Calculated properties

Calculations on Au1 La1 Zn1 (space group No. 62) with DFT (r2SCAN) yield a lanthanum 5d occupation number per atom of 2.5, a band center ε_5d − E_F of occupied La states of -2.33 eV, a lanthanum 4f occupation number per atom of 0.2, a band center ε_4f − E_F of occupied La states of -1.78 eV, a gold 5d occupation number per atom of 9.6 and a band center ε_5d − E_F of occupied Au states of -4.96 eV.